1. Al₂GeSe (space group I4̄2d), (110) slab, 8.1 Å slab: DFT (LDA) valence band maximum below the vacuum level 5.16 eV
2. Cu2ZnSnO4 (space group Pmm2), Ga substituting for Zn, 1 in 4: r²SCAN+D3(BJ) density of states N(E) averaged over approximately EF ± 0.4 eV 0.138 states/eV per atom, degree of spin polarisation around EF -47.47 %, net magnetic moment of the simulation cell (spin only) 3.011 μB, maximum local spin moment 0.626 μB